DFT results

silver diphosphide in P21/c / the Wannier-Mott model (on r2SCAN's masses and permittivity) / radius of the exciton by the Wannier-Mott model: 34.0 Å / binding energy of the exciton by the Wannier-Mott model: 0.017 eV
NaSnI3 in R3c / the Wannier-Mott model (on r2SCAN's masses and permittivity) / radius of the exciton by the Wannier-Mott model: 16.1 Å / binding energy of the exciton by the Wannier-Mott model: 0.078 eV
Zn3O2Se in Cmc21 / the Wannier-Mott model (on r2SCAN's masses and permittivity) / radius of the exciton by the Wannier-Mott model: 25.2 Å / binding energy of the exciton by the Wannier-Mott model: 0.052 eV
WMo2Se4S2 in P-6m2 / the Wannier-Mott model (on r2SCAN's masses and permittivity) / radius of the exciton by the Wannier-Mott model: 14.5 Å / binding energy of the exciton by the Wannier-Mott model: 0.048 eV
ThGeTe4 in Cmc21 / the Wannier-Mott model (on r2SCAN's masses and permittivity) / radius of the exciton by the Wannier-Mott model: 26.4 Å / binding energy of the exciton by the Wannier-Mott model: 0.025 eV
K2TeSe2 in Immm / the Wannier-Mott model (on r2SCAN's masses and permittivity) / radius of the exciton by the Wannier-Mott model: 10.7 Å / binding energy of the exciton by the Wannier-Mott model: 0.103 eV
LiPSe2 in Cc / the Wannier-Mott model (on r2SCAN's masses and permittivity) / radius of the exciton by the Wannier-Mott model: 14.7 Å / binding energy of the exciton by the Wannier-Mott model: 0.067 eV
mercurous fluoride in I4/mmm / the Wannier-Mott model (on r2SCAN's masses and permittivity) / radius of the exciton by the Wannier-Mott model: 7.2 Å / binding energy of the exciton by the Wannier-Mott model: 0.235 eV
CuPt-ordered GaAlAs2 in R3m / the Wannier-Mott model (on r2SCAN's masses and permittivity) / radius of the exciton by the Wannier-Mott model: 88.4 Å / binding energy of the exciton by the Wannier-Mott model: 0.008 eV
ZnGa4As4Te in Imm2 / the Wannier-Mott model (on r2SCAN's masses and permittivity) / radius of the exciton by the Wannier-Mott model: 140.5 Å / binding energy of the exciton by the Wannier-Mott model: 0.005 eV
CuGaGeSiAs4 in I-4 / the Wannier-Mott model (on r2SCAN's masses and permittivity) / radius of the exciton by the Wannier-Mott model: 233.6 Å / binding energy of the exciton by the Wannier-Mott model: 0.002 eV
bismuth bromide in P21/c / the Wannier-Mott model (on r2SCAN's masses and permittivity) / radius of the exciton by the Wannier-Mott model: 6.0 Å / binding energy of the exciton by the Wannier-Mott model: 0.219 eV
MoSBr in F-43m / the Wannier-Mott model (on r2SCAN's masses and permittivity) / radius of the exciton by the Wannier-Mott model: 6.2 Å / binding energy of the exciton by the Wannier-Mott model: 0.154 eV
Li2C2 in Immm / the Wannier-Mott model (on r2SCAN's masses and permittivity) / radius of the exciton by the Wannier-Mott model: 3.7 Å / binding energy of the exciton by the Wannier-Mott model: 0.632 eV
copper strontium tin selenide in Ama2 / the Wannier-Mott model (on r2SCAN's masses and permittivity) / radius of the exciton by the Wannier-Mott model: 37.3 Å / binding energy of the exciton by the Wannier-Mott model: 0.021 eV
In3AsSe3 in Pmm2 / the Wannier-Mott model (on r2SCAN's masses and permittivity) / radius of the exciton by the Wannier-Mott model: 43.5 Å / binding energy of the exciton by the Wannier-Mott model: 0.021 eV
KMgSb in F-43m / the Wannier-Mott model (on r2SCAN's masses and permittivity) / radius of the exciton by the Wannier-Mott model: 51.4 Å / binding energy of the exciton by the Wannier-Mott model: 0.018 eV
KSnP in P63mc / the Wannier-Mott model (on r2SCAN's masses and permittivity) / radius of the exciton by the Wannier-Mott model: 37.5 Å / binding energy of the exciton by the Wannier-Mott model: 0.025 eV
KSnAs in P63mc / the Wannier-Mott model (on r2SCAN's masses and permittivity) / radius of the exciton by the Wannier-Mott model: 54.9 Å / binding energy of the exciton by the Wannier-Mott model: 0.015 eV
γ′-GaSe in R-3m / the Wannier-Mott model (on r2SCAN's masses and permittivity) / radius of the exciton by the Wannier-Mott model: 21.6 Å / binding energy of the exciton by the Wannier-Mott model: 0.059 eV
AgZn4Te4Br in Cm / the Wannier-Mott model (on r2SCAN's masses and permittivity) / radius of the exciton by the Wannier-Mott model: 39.9 Å / binding energy of the exciton by the Wannier-Mott model: 0.026 eV
KBiO2 in C2/c / the Wannier-Mott model (on r2SCAN's masses and permittivity) / radius of the exciton by the Wannier-Mott model: 5.8 Å / binding energy of the exciton by the Wannier-Mott model: 0.305 eV
zinc nitride fluoride in Pmc21 / the Wannier-Mott model (on r2SCAN's masses and permittivity) / radius of the exciton by the Wannier-Mott model: 12.5 Å / binding energy of the exciton by the Wannier-Mott model: 0.131 eV
NaMgSb in Pnma / the Wannier-Mott model (on r2SCAN's masses and permittivity) / radius of the exciton by the Wannier-Mott model: 37.0 Å / binding energy of the exciton by the Wannier-Mott model: 0.023 eV